TiMoInC [P63mc, no. 186]; r²SCAN+rVV10; density of states within about 0.2 eV of the Fermi energy 0.393 states/eV per atom